{"compound": "monoclinic Co2Ag3Cu3", "space_group": "C2/m, no. 12", "method": "DFT (PBEsol)", "total magnetic moment per atom [μB per atom]": 0.42}
{"compound": "Cr4Fe", "space_group": "C2/m", "method": "DFT (PBEsol)", "total magnetic moment per atom [μB per atom]": 0.35}
{"compound": "monoclinic Fe2PtNi4(010) slab", "space_group": "Cm, no. 8", "system": "5.1 Å film", "method": "DFT (PBEsol)", "total magnetic moment per atom [μB per atom]": 1.29}
{"compound": "TiMn2Ga3", "system": "(100)-oriented slab, about 8 Å thick ({110} on the underlying tetragonal axes), with Sn for the outermost Ga", "method": "SOGGA", "total magnetic moment per atom [μB per atom]": 0.85}